DFT results

antimony triselenide (Fdd2), electrons by r2SCAN + SOC (remark: The undoped crystal's own electrons and holes change the coefficient by 10 μV/K or more up to 10¹⁹ per cm³ at 600 K and up to 10²⁰ at 900 K, and the second set's often at heavier doping and lower temperature too. Those values hang on the gap, and on giving electrons and holes the same relaxation time. r2SCAN usually makes a gap too narrow. HSE06 gives these bands a gap of 0.39 eV) => thermopower at 300 K for a doping level of 1e+18 cm⁻³ -289 μV/K, thermopower at 300 K for a doping level of 1e+19 cm⁻³ -139 μV/K, thermopower at 300 K for a doping level of 1e+20 cm⁻³ -83 μV/K, thermopower at 300 K for a doping level of 1e+21 cm⁻³ -35 μV/K
ZnIn3AsSe4 (P1), holes by HSE06 + SOC => thermopower at 300 K for a doping level of 1e+18 cm⁻³ 472 μV/K, thermopower at 300 K for a doping level of 1e+19 cm⁻³ 284 μV/K, thermopower at 300 K for a doping level of 1e+20 cm⁻³ 132 μV/K, thermopower at 300 K for a doping level of 1e+21 cm⁻³ 44 μV/K
RbNdO2 (R-3m), holes by r2SCAN + SOC => thermopower at 300 K for a doping level of 1e+18 cm⁻³ 806 μV/K, thermopower at 300 K for a doping level of 1e+19 cm⁻³ 608 μV/K, thermopower at 300 K for a doping level of 1e+20 cm⁻³ 411 μV/K, thermopower at 300 K for a doping level of 1e+21 cm⁻³ 228 μV/K
BaSn (Cmcm), electrons by r2SCAN + SOC (remark: The undoped crystal's own electrons and holes change the coefficient by 10 μV/K or more up to 10²¹ per cm³ at 300 K, up to 10²¹ at 600 K and up to 10²¹ at 900 K, and the second set's often at heavier doping and lower temperature too. Those values hang on the overlap, and on giving electrons and holes the same relaxation time. r2SCAN can close a real gap. HSE06 gives these bands no gap) => thermopower at 300 K for a doping level of 1e+18 cm⁻³ -5 μV/K, thermopower at 300 K for a doping level of 1e+19 cm⁻³ -5 μV/K, thermopower at 300 K for a doping level of 1e+20 cm⁻³ -6 μV/K, thermopower at 300 K for a doping level of 1e+21 cm⁻³ -17 μV/K
magnesium metaphosphate (C2/c), holes by HSE06 + SOC => thermopower at 300 K for a doping level of 1e+18 cm⁻³ 712 μV/K, thermopower at 300 K for a doping level of 1e+19 cm⁻³ 514 μV/K, thermopower at 300 K for a doping level of 1e+20 cm⁻³ 317 μV/K, thermopower at 300 K for a doping level of 1e+21 cm⁻³ 124 μV/K
SrRh2Ga2 (Fddd), holes by r2SCAN + SOC (remark: The undoped crystal's own electrons and holes change the coefficient by 10 μV/K or more up to 10¹⁹ per cm³ at 300 K, up to 10²⁰ at 600 K and up to 10²¹ at 900 K, and the second set's often at heavier doping and lower temperature too. Those values, of which some even have their sign reversed, hang on the gap, and on giving electrons and holes the same relaxation time. HSE06 gives these bands a gap of 0.05 eV) => thermopower at 300 K for a doping level of 1e+18 cm⁻³ -61 μV/K, thermopower at 300 K for a doping level of 1e+19 cm⁻³ 57 μV/K, thermopower at 300 K for a doping level of 1e+20 cm⁻³ 131 μV/K, thermopower at 300 K for a doping level of 1e+21 cm⁻³ 66 μV/K
Ag2CuAsSe4 (I-4), holes by r2SCAN + SOC (remark: The undoped crystal's own electrons and holes change the coefficient by 10 μV/K or more up to 10¹⁹ per cm³ at 300 K, up to 10²⁰ at 600 K and up to 10²⁰ at 900 K, and the second set's often at heavier doping and lower temperature too. Those values, of which some even have their sign reversed, hang on the gap, and on giving electrons and holes the same relaxation time. r2SCAN can close a real gap. HSE06 gives these bands a gap of 0.41 eV) => thermopower at 300 K for a doping level of 1e+18 cm⁻³ -28 μV/K, thermopower at 300 K for a doping level of 1e+19 cm⁻³ 133 μV/K, thermopower at 300 K for a doping level of 1e+20 cm⁻³ 134 μV/K, thermopower at 300 K for a doping level of 1e+21 cm⁻³ 58 μV/K
orthorhombic calcium hafnate (Pnma), holes by HSE06 + SOC => thermopower at 300 K for a doping level of 1e+18 cm⁻³ 584 μV/K, thermopower at 300 K for a doping level of 1e+19 cm⁻³ 389 μV/K, thermopower at 300 K for a doping level of 1e+20 cm⁻³ 214 μV/K, thermopower at 300 K for a doping level of 1e+21 cm⁻³ 93 μV/K